orthorhombic SnCuBa (Imm2), on the lattice of BaAgSn
functional: DFT-PBEsol
remark: doubtful
intrinsic resistivity at 300 K: 81.6 uOhm cm

orthorhombic Ga3InPAs3 (Amm2)
functional: TPSSh
computed minimum direct band gap: 0.763 eV

tetragonal Al3BaSi (I4mm)
functional: TM
heat of formation: -0.26 eV per atom

hexagonal LiScO2 (P63/mmc)
functional: optB88-vdW
V/N: 12.7 Å³ per atom

trigonal mercury selenide (P3221), -2.25% uniaxial strain along [1-100], other dimensions held
functional: GLLB-SC
computed minimum direct band gap: 2.218 eV
expt.: unstrained HgSe (F-43m): band gap = 0.0 eV (zero-gap material)

trigonal BiSrAsO6 (P312), -1.2% biaxial strain in the (0001) plane
functional: DFT-PBEsol
lowest optical phonon frequency at Γ (imaginary shown as negative): 104.5 cm-1

orthorhombic PtNiRu2O8 (Immm), on the lattice of Ru2PdPtO8
functional: PET-OMat-S (machine-learned potential)
remark: without LO-TO splitting
highest Γ-point phonon frequency: 680 cm-1

hexagonal PtTiSi (P-62m)
functional: PET-OMAD-S (machine-learned potential)
remark: without LO-TO splitting
highest Γ-point phonon frequency: 403 cm-1

rhombohedral MoWSe4 (R3m), on the lattice of WMoS4
functional: rVV10
lowest optical phonon frequency at Γ (imaginary shown as negative): 40.91 cm-1

cubic BiIn4Sb3 (P-43m), +0.8% uniaxial strain along [001]
functional: DFT-PBEsol
remark: without LO-TO splitting
highest Γ-point phonon frequency: 167 cm-1

cubic V3ZrC4 (Pm-3m)
functional: DFT-PBEsol
lowest optical phonon frequency at Γ (imaginary shown as negative): 177.2 cm-1

triclinic Bi2Te2SeS (P-1)
functional: DFT-r2SCAN
Debye temperature derived from elastic moduli: 129.7 K

cubic Al4NbHf (F-43m)
functional: PET-MAD-S 1.6 (machine-learned potential)
V/N: 16.3 Å³ per atom

cubic InPt2Y (Fm-3m), on the lattice of ScPt2In
functional: DFT-HSE06
density of electronic states g(E) within roughly 0.2 eV on either side of the Fermi level: 0.334 states/eV per atom
mean carrier speed at the Fermi energy: 9.795 10⁵ m/s

ZnSiO3 (C2/m)
functional: DFT-PBEsol
remark: doubtful
harmonic average of the effective mass of holes over crystal directions: 1.183 mₑ

B4P3N (Imm2), +3% biaxial strain in the (010) plane, other dimensions held
functional: r²SCAN+rVV10
strain energy Es: 45.69 meV atom⁻¹
average in-plane normal stress (+ tensile, − compressive): 15.47 GPa